Within r²SCAN+rVV10, the band of the rock of CH3 bonded to N (mixed with the antisymmetric deformation of CH3 bonded to N; the highest in wavenumber of 3 such; 2 modes per cell) at the reacting site after the step O-Mo(NMe2)3* → O-MoH(NMe2)2* + MeN=CH2 (earlier: Mo(NMe2)4 binds at O-H and loses NMe2 as HNMe2) on Q³ α-cristobalite SiO2(101) surface (4.9 SiOH nm⁻²) (1.6 nm² cell) (remark: such values missed their lab check in r2SCAN+rVV10; the product may have lower forms) is found to have a harmonic wavenumber of the lowest mode in the band of 1250 1/cm and a highest harmonic frequency in the band of 1282 1/cm.